{"formula": "LiInSe2(111)", "sg": "P-4m2", "xc": "r²SCAN+rVV10", "surface energy [J m-2]": 0.6}